{"compound": "(101)-oriented α-cristobalite SiO2 with a single-silanol surface concentration of 4.9 × 10¹⁴ cm⁻²", "system": "O atom (in H3O3Si; bonded to H and O; accepting an H bond from O, donating an H bond to O) of the adsorbed product of the step O-SiH3* + O3 → O-SiH2(OOOH)* (earlier: SiH3(NiPr2) binds at O-H and loses NiPr2 as HNiPr2), θ = 0.61 nm⁻²", "method": "r2SCAN ΔSCF on r2SCAN+rVV10 geometries", "remark": "its lab check passed, but had no case like this; the product may have lower forms", "initial-state part of the O 1s shift (relative to the substrate's own line) [eV]": 1.70}
{"compound": "Si(110)-H surface", "system": "reaction H* + H* → H2(g) (recombinative desorption) at two bonded surface atoms (Ge-H and Ge-H), 1.25 nm² slab cell", "method": "r2SCAN+rVV10", "remark": "other bonds change too; the surface rearranged as it relaxed", "zero-point correction to the activation barrier [eV]": -0.11, "zero-point correction to the reaction energy (to the separated products) [eV]": -0.15}